clean GaAs(001)-β2(2×4), neutral Si atom on As's site, 2.55 nm² cell by HSE06-D3(BJ)//r2SCAN+rVV10 (remark: r2SCAN+rVV10 missed its lab check; a carrier lies partly on the slab's underside; its electronic state is in doubt; may include the trapping of the dopant's carrier) → energy of segregation from the seventh to the first (top) atomic layer, negative when favourable -0.51 eV, segregation energy from the seventh atomic layer to the third atomic layer (a fourfold site) (negative if favourable) -0.46 eV, segregation energy from the seventh atomic layer to the third atomic layer (a threefold site next to one anion) (negative if favourable) -0.64 eV, E_seg, 7th → 5th atomic layer, negative if favorable -0.01 eV